{"formula": "Cs3Rb3MgF8", "sg": "R-3m, no. 166", "xc": "r²SCAN shifted to the HSE06 gap", "threshold energy for direct absorption of 1 per micrometer [eV]": 6.62, "calculated optical absorption onset relative to Eg [eV]": 0.31, "threshold energy for direct absorption of 10 per micrometer [eV]": 9.40, "optical absorption coefficient for vertical transitions at a wavelength of 589 nm [per μm]": 0.00, "photovoltaic efficiency limit of a 0.5 μm film from direct optical transitions [%]": 0.0}
{"formula": "Mg2FeAsO6", "sg": "R3, no. 146", "xc": "r²SCAN+U shifted to the HSE06 gap", "threshold energy for direct absorption of 1 per micrometer [eV]": 3.88, "calculated optical absorption onset relative to Eg [eV]": 0.20, "threshold energy for direct absorption of 10 per micrometer [eV]": 4.08, "optical absorption coefficient for vertical transitions at a wavelength of 589 nm [per μm]": 0.00, "photovoltaic efficiency limit of a 0.5 μm film from direct optical transitions [%]": 0.2}
{"formula": "C7H4O2ClF", "sg": "P-1", "xc": "r²SCAN+rVV10 shifted to the HSE06 gap", "threshold energy for direct absorption of 1 per micrometer [eV]": 4.47, "calculated optical absorption onset relative to Eg [eV]": 0.17, "threshold energy for direct absorption of 10 per micrometer [eV]": 4.49, "optical absorption coefficient for vertical transitions at a wavelength of 589 nm [per μm]": 0.00, "photovoltaic efficiency limit of a 0.5 μm film from direct optical transitions [%]": 0.0}
{"formula": "tetragonal hafnium dioxide", "xc": "r²SCAN shifted to the HSE06 gap", "threshold energy for direct absorption of 1 per micrometer [eV]": 6.46, "calculated optical absorption onset relative to Eg [eV]": 0.09, "threshold energy for direct absorption of 10 per micrometer [eV]": 6.71, "optical absorption coefficient for vertical transitions at a wavelength of 589 nm [per μm]": 0.00, "photovoltaic efficiency limit of a 0.5 μm film from direct optical transitions [%]": 0.0}
{"formula": "Sr2PtHfO6", "sg": "P21/c", "xc": "r²SCAN shifted to the HSE06 gap", "threshold energy for direct absorption of 1 per micrometer [eV]": 3.78, "calculated optical absorption onset relative to Eg [eV]": 0.25, "threshold energy for direct absorption of 10 per micrometer [eV]": 4.41, "optical absorption coefficient for vertical transitions at a wavelength of 589 nm [per μm]": 0.00, "photovoltaic efficiency limit of a 0.5 μm film from direct optical transitions [%]": 0.4}
{"formula": "NaBiB2O5", "sg": "C2", "xc": "r²SCAN shifted to the HSE06 gap+SOC", "threshold energy for direct absorption of 1 per micrometer [eV]": 4.96, "calculated optical absorption onset relative to Eg [eV]": 0.00, "threshold energy for direct absorption of 10 per micrometer [eV]": 5.10, "optical absorption coefficient for vertical transitions at a wavelength of 589 nm [per μm]": 0.00, "photovoltaic efficiency limit of a 0.5 μm film from direct optical transitions [%]": 0.0}
{"formula": "P3N3Br3F3", "sg": "Cmc21, no. 36", "xc": "r²SCAN+rVV10 shifted to the HSE06 gap", "threshold energy for direct absorption of 1 per micrometer [eV]": 6.29, "calculated optical absorption onset relative to Eg [eV]": 0.35, "threshold energy for direct absorption of 10 per micrometer [eV]": 6.74, "optical absorption coefficient for vertical transitions at a wavelength of 589 nm [per μm]": 0.00, "photovoltaic efficiency limit of a 0.5 μm film from direct optical transitions [%]": 0.0}
{"formula": "C14H6K2O18Tb2", "sg": "P-1", "xc": "r²SCAN+rVV10 shifted to the HSE06 gap", "remark": "4f levels left out", "threshold energy for direct absorption of 1 per micrometer [eV]": 4.53, "calculated optical absorption onset relative to Eg [eV]": 0.01, "threshold energy for direct absorption of 10 per micrometer [eV]": 5.05, "optical absorption coefficient for vertical transitions at a wavelength of 589 nm [per μm]": 0.00, "photovoltaic efficiency limit of a 0.5 μm film from direct optical transitions [%]": 0.0}